Calculated properties

With PBEsol+SOC, we obtain for LiGaTe2 (P-4m2) (remark: doubtful) a m_e* of 0.10 m₀.

Calculations on PdCo8 (I4/mmm) (+3% biaxial strain in the (001) plane) with PBEsol+DMFT yield a long-time d-shell moment in the paramagnet (maximum over sites) of 1.100 μ_B, a maximum instantaneous local moment of a d shell of 1.722 μ_B and a mass enhancement m*/m of 3.053.

Calculations on ZnRh2In (Fm-3m) with TM yield a DOS near E_F (about ±0.2 eV) of 0.321 states/eV per atom.

Calculations on Ba2MgTe2F2 (P-4m2) with DFT (r2SCAN) yield a m_e* of 0.41 m₀.

With DFT (r2SCAN), we obtain for AgPd2Pt5 (Amm2) a calculated band-gap energy of 0.0 eV.

With rev-vdW-DF2, we obtain for Li4NCl (R-3m) (+0.5% biaxial strain in the (0001) plane) a V/N of 13 Å3/atom.

Calculations on BaCaAg2P2 (P-3m1) with PET-MAD-S 1.6 (machine-learned potential) yield a Voigt–Reuss–Hill shear modulus of 35.14 GPa, a Young's modulus E in the Hill approximation of 87.92 GPa, a stiffness matrix element C11 of 128.3 GPa, a stiffness matrix element C12 of 42.27 GPa, a stiffness matrix element C13 of 32.12 GPa and a stiffness matrix element C33 of 78.33 GPa.

With DFT (LDA), we obtain for cadmium gallium oxide (P-42m) (remark: doubtful: it includes the strain energy of another functional's geometry) a heat of formation of -1.8 eV per atom. As measured, CdGa2O4 (Fd-3m) has a formation enthalpy of -324.1 kcal/mol (298 K).

Calculations on Ti3Ir2NiZn3 (P-62m) with DFT (r2SCAN) yield a heat of formation of -0.6 eV per atom.

With DFT (r2SCAN), we obtain for BeZn4S5 (I-4m2) (+2.4% biaxial strain in the (001) plane) (remark: without LO-TO splitting) a highest phonon wavenumber at q = 0 (without LO–TO splitting) of 541 cm⁻¹.

With PBEsol+SOC, we obtain for MnSiO3 (R-3) (remark: doubtful) a direction-averaged hole mass m_h (harmonic mean) of 3.992 m₀.

Calculations on ScFeCo2C (P4/mmm) with hybrid DFT (HSE06) yield a DOS near E_F (about ±0.4 eV) of 0.203 states/eV per atom, a spin polarization near the Fermi level of -41.80 % and a largest local magnetic moment (spin contribution) of 2.712 μ_B.